First-principles data

Within r²SCAN molecular dynamics, the recoil ejection of GeF from the surface of bare p(2×2) buckled-dimer (100) surface of germanium modified by adding 3.1 HF per square nanometer (6.811 eV center-of-mass recoil of GeF along the outward normal, with its Ge atom 1.66 Å below the highest atom and 3 Ge-Ge bonds to the substrate, cell area 1.28 nm², T = 0 K, one trajectory) is found to have a net rise of the GeF over the first 14.8 fs of 0.55 Å, a net rise of the GeF over the first 29.8 fs of 1.04 Å, a net rise of the GeF over the first 46.3 fs of 1.50 Å, a net rise of the GeF over the first 67.3 fs of 2.02 Å, a net rise of the GeF over the first 89.8 fs of 2.52 Å and a net rise of the GeF over the first 115.3 fs of 3.02 Å.